compound & case & theory & remark & result \\
\hline
a-WO$_3$ with 4.1 OH/nm² (W native oxide model) & reaction O-[C6H11]* + Ru(EtCp)2 → O-Ru(EtCp)* + [C6H11]EtCp (Ru(EtCp)2 = bis(ethylcyclopentadienyl)ruthenium) at a full inhibitor layer of 3-hexyne (bound by hexyne + H* → C6H11*; 2.7 per nm²), less one molecule per cell,, 1.46 nm² periodic slab, gas held at 10 Pa & transition-state theory on r2SCAN+rVV10 & not checked against measurements; from a constrained structure, not a true saddle; one patch of a glass that a learned potential made; the final products' energy is unknown; with estimated vibrations & base-10 logarithm of the per-site net rate in s⁻¹ at 150 °C, assuming no competing reactions -52.8; base-10 logarithm of the per-site net rate in s⁻¹ at 250 °C, assuming no competing reactions -42.9; base-10 logarithm of the per-site net rate in s⁻¹ at 350 °C, assuming no competing reactions -36.2 \\
Co (0001), bare & (2,4-dimethylpentadienyl)(ethylcyclopentadienyl)ruthenium adsorbed, surface cell area 0.84 nm² & r2SCAN+rVV10 & a lower, reacted state exists & change in surface dipole moment per simulation cell upon adsorption (positive when its positive end faces outward) 0.81 e Å; work function change ΔΦ on adsorption -1.74 eV; ZPVE contribution to the adsorption energy -0.05 eV; ΔS$_{ads}$ (harmonic, 250 °C, 1 bar) -185 J/(mol K) \\
methylated amorphous SiO2 (a model of SiOCH), with 2.8 Si-CH3 and 1.4 OH per nm², carrying the product of O-H* + CoCp2 → O-Co(C5H5)* + CpH & H2 adsorbed, surface cell area 1.45 nm² & r2SCAN+rVV10 & one patch of a glass that a learned potential made; the precursor's own reaction is doubtful; the slab may have a lower form & shortest hydrogen–cobalt distance, from the molecule to the surface 1.57 angstrom; largest adsorption-induced H–H bond stretch in the molecule 17 %; q$_{Bader}$ of the adsorbed molecule -0.03 e \\
Cu (111), bare & reaction Hf(MeCp)2Me2 → Hf(MeCp)Me2* + MeCp* (Hf(MeCp)2Me2 = dimethylbis(methylcyclopentadienyl)hafnium), 1.48 nm² periodic slab, gas held at 10 Pa & transition-state theory on optB88-vdW//r2SCAN+rVV10 & r2SCAN+rVV10 missed its lab check on sticking probabilities; the saddle may be that of another motion; with estimated vibrations & base-10 logarithm of the unimolecular rate constant from the adsorbed state in s⁻¹ at 250 °C -3.4 \\
W (110), bare & reaction HfCl4 → HfCl3* + Cl* at a full inhibitor layer of octylphosphonic acid (bound by OctPO3H2 → PC8H18O3* + ½ H2; 5.4 per nm²), less one molecule per cell,, 1.48 nm² periodic slab, gas held at 10 Pa & transition-state theory on r2SCAN+rVV10 & not checked against measurements; a structure isn't fully relaxed; an upper limit; from a constrained structure, not a true saddle; the reference layer relaxed to a lower form; the top may be a constrained point on the way into the layer; the true top may be higher; with estimated vibrations & Arrhenius parameter E$_a$ for the rate constant from the adsorbed state at 250 °C 1.85 eV; log₁₀ of the Arrhenius prefactor for the surface reaction starting from the adsorbed state, in s⁻¹, at 250 °C 11.6; base-10 logarithm of the unimolecular rate constant from the adsorbed state in s⁻¹ at 250 °C -6.2; log10 of the reactive sticking coefficient at 250 °C -19.9 \\
bare TiN(100) slab & tricarbonyl(trimethylenemethane)ruthenium adsorbed on a full inhibitor layer of octylphosphonic acid (bound by OctPO3H2 → PC8H18O3* + ½ H2; 5.0 per nm²), surface cell area 1.78 nm² & r2SCAN+rVV10 & not checked against measurements & non-dissociative adsorption energy (negative if bound) -0.51 eV \\
4H-SiC(0001) surface with each outermost Si atom capped by a single H & reaction Mo(PhEt)2 → Mo(PhEt)* + PhEt (Mo(PhEt)2 = bis(ethylbenzene)molybdenum), 0.98 nm² periodic slab, gas held at 10 Pa & transition-state theory on optB88-vdW//r2SCAN+rVV10 & r2SCAN+rVV10 missed its lab check on sticking probabilities; a lower path may exist; crowded by its periodic images; on the hexagonally stacked one of this polytype's two terraces & Arrhenius parameter E$_a$ for the rate constant from the adsorbed state at 250 °C 2.15 eV; base-10 logarithm of the unimolecular rate constant from the adsorbed state in s⁻¹ at 250 °C -7.7 \\
Mo (110), bare & tris(tert-butoxy)(hydroxy)silane adsorbed on a full inhibitor layer of butanethiol (bound by BuSH → C4H9S* + ½ H2; 5.9 per nm²), 1.54 nm² periodic slab, gas held at 10 Pa & transition-state theory on r2SCAN+rVV10 & not checked against measurements; with estimated vibrations & lg θ$_{eq}$ for molecular adsorption at 250 °C, with no reactions considered -10.4 \\
amorphous HfO$_2$ surface with an OH density of 6.7 nm⁻² & reaction O-H* + Y(MeCp)3 → O-Y(MeCp)2* + MeCpH (Y(MeCp)3 = tris(methylcyclopentadienyl)yttrium) at a full inhibitor layer of (dimethylamino)trimethylsilane (bound by SiMe3(NMe2) + H* → SiC3H9* + C2H7N; 2.5 per nm²), 1.19 nm² periodic slab, gas held at 10 Pa & transition-state theory on r2SCAN+rVV10 & not checked against measurements; a surface atom is drawn up, over an unknown barrier; one patch of a glass that a learned potential made; with estimated vibrations & Arrhenius activation energy for product desorption into the gas phase at 250 °C 0.60 eV; log10 of the prefactor of desorption of the gaseous product in s⁻¹ at 250 °C 17.1; log10 k$_{des}$ (k$_{des}$ in s⁻¹) for the gaseous product at 250 °C 11.3 \\
hydroxylated monoclinic ZrO$_2$($\bar{1}$11) slab with 4.5 bridging OH groups per square nanometre, bearing the O-H* + MoO$_2$Br$_2$ → O-MoO$_2$Br* + HBr product & reaction MoO2Br* + H2 → MoHO2* + HBr, surface cell area 1.33 nm² & r2SCAN+rVV10 & not checked against measurements; the reference surface relaxed to a lower form & TS energy relative to separated reactants 1.49 eV; ΔE$_{rxn}$ (separated reactants → adsorbed products) 1.42 eV; ΔE, separated reactants → separated products 1.71 eV; by-product desorption energy 0.29 eV \\
amorphous Si3N4 with 4.3 NH2 and 4.3 NH per nm² & reaction N-H* + Ru(acac)2(CO)2 → N-Ru(acac)(CO)2* + Hacac (Ru(acac)2(CO)2 = bis(acetylacetonato)dicarbonylruthenium), 2.33 nm² cell & HSE06-D3(BJ)//r2SCAN+rVV10 & r2SCAN+rVV10 missed its lab check on barriers; its edge-sharing tetrahedra may be unusually reactive; one patch of a glass that a learned potential made; the saddle may be that of another motion; the slab has a lower form & surface reaction barrier starting from the adsorbed state 1.31 eV; TS energy relative to separated reactants 0.16 eV \\
(0001)-oriented wurtzite ZnO with a hydroxyl-terminated surface carrying 5.6 bridged OH groups/nm² & reaction O-H* + HfCp(NMe2)3 → O-Hf(C5H5)(NMe2)2* + HNMe2 (HfCp(NMe2)3 = (cyclopentadienyl)tris(dimethylamido)hafnium), 1.08 nm² periodic slab, gas held at 10 Pa & transition-state theory on optB88-vdW//r2SCAN+rVV10 & r2SCAN+rVV10 missed its lab check on sticking probabilities; a lower path may exist; a lower, reacted state exists; includes a rearrangement of the surface; other bonds change too; the adsorbed molecule has a nearly broken bond; the polar slab has an unscreened field & Arrhenius parameter E$_a$ for the rate constant from the adsorbed state at 250 °C 0.05 eV; base-10 logarithm of the unimolecular rate constant from the adsorbed state in s⁻¹ at 250 °C 12.0 \\
H-terminated Si(110) (one H per top-layer Si atom) & reaction Si-H* + RuO4 → Si-(RuO4·H)*, 1.25 nm² periodic slab, gas held at 10 Pa & transition-state theory on optB88-vdW//r2SCAN+rVV10 & r2SCAN+rVV10 missed its lab check on sticking probabilities; a lower path may exist; a lower, reacted state exists; an electron probably moves on adsorption & base-10 logarithm of the per-site net rate in s⁻¹ at 150 °C, assuming no competing reactions 3.6; base-10 logarithm of the per-site net rate in s⁻¹ at 250 °C, assuming no competing reactions 3.2; base-10 logarithm of the per-site net rate in s⁻¹ at 350 °C, assuming no competing reactions 2.9; base-10 logarithm of the per-site net rate in s⁻¹ at 450 °C, assuming no competing reactions 2.6 \\
bare CoSi2(111), ending in a Si-Co-Si trilayer & MoO2Cl2 adsorbed on a full inhibitor layer of (dimethylamino)trimethylsilane (bound by SiMe3(NMe2) → SiC5H14N* + H*; 2.7 per nm²), 1.10 nm² cell & rev-vdW-DF2//r2SCAN+rVV10 & not checked against measurements; it binds more strongly between the inhibitors & non-dissociative adsorption energy (negative if bound) -0.48 eV \\
bare cubic TaN(100), distorted & reaction MoCl5 → MoCl4* + Cl* at a full inhibitor layer of pyridine (bound by pyridine → C5H4N* + ½ H2; 5.2 per nm²), 1.54 nm² cell & rev-vdW-DF2//r2SCAN+rVV10 & not checked against measurements; a product has no bond to the surface, and might desorb; its electronic state is in doubt; the ideal slab's distortion is peculiar to this cell; the reference layer relaxed to a lower form & ΔE$_{rxn}$ (separated reactants → adsorbed products) -0.91 eV \\
amorphous Al$_2$O$_3$ surface with an OH density of 7.2 nm⁻² & reaction [C2H3O2]* + Mo(PhEt)2 → [C2H3O2]Mo(PhEt)* + PhEt (Mo(PhEt)2 = bis(ethylbenzene)molybdenum) at a full inhibitor layer of acetic acid (bound by AcOH + OH* → C2H3O2* + H2O; 5.4 per nm²), less one molecule per cell,, 1.11 nm² periodic slab, gas held at 10 Pa & transition-state theory on optB88-vdW//r2SCAN+rVV10 & not checked against measurements; a higher saddle may lie on the way; an unconfirmed saddle; one patch of a glass that a learned potential made; the reference layer relaxed to a lower form; the slab has a lower form; with estimated vibrations & log10 of the reactive sticking coefficient at 250 °C -11.0 \\